Simulation summary

Mn2NiHgO6 (#146) was studied in r²SCAN+U, where its calculated energy gap equals 2.0 eV.
Within Meep, on r²SCAN, ReTaSi4 (#123) is found to have a WGP extinction ratio at 365 nm of 52.9 dB and a pass-axis transmittance of the wire grid at 365 nm of 55 %.
Within DFT (r2SCAN), the (130) surface of Mo2B (Fddd) is found to have a specific surface energy of 3.1 J/m2.
Within r²SCANh, Ti2ZrZn3N6 (#157) is found to have a formation energy from the elements of -1.1 eV atom⁻¹.
Within r²SCAN+rVV10, CuSi4O8N2Cl (#11) is found to have a modulus of elasticity in shear of 20 GPa and an E-modulus of 52 GPa.
Within r²SCAN+rVV10, the (301) surface of NbNOF6 (I213) is found to have a specific surface energy of 0.2 J/m2.
Within TASK, Al10Ga2InSb11As2 (#5) is found to have a calculated E_g^dir − E_g (TASK) of 0.04 eV.
Within AMSET without the carriers' screening of phonons (r²SCAN's bands fitted to HSE06's, with spin-orbit coupling), Al2InSb3 (#9) is found to have a thermoelectric power from AMSET for 10¹⁹ electrons/cm³ at 600 K of -370 μV/K and an electron POP scattering rate at 600 K (undoped crystal) of 21.3 per ps.
CoZn3S4 (#121) was studied in DFT (r2SCAN), where its modulus of elasticity in shear equals 35 GPa and its E-modulus equals 92 GPa.
Within DFT (r2SCAN), NbZr6N8 (#8) is found to have a r2SCAN superconducting gap anisotropy on the Fermi surface of 34 %, a coherence length ξ of the defect-free superconductor calculated with the r2SCAN functional of 108 nm, a λ_L (clean limit, r2SCAN) of 66 nm, a r2SCAN-calculated λ × mean-squared phonon energy of 973 meV² and an ω_log (r2SCAN) of 31.5 meV.
Within r²SCAN+rVV10, rooseveltite (BiAsO4) is found to have a magnetic moment per atom of 0.0 Bohr magnetons per atom.
Within r²SCAN+rVV10, Zn2HgK2GeTe6 (#15) is found to have a magnetic moment per atom of 0.0 Bohr magnetons per atom.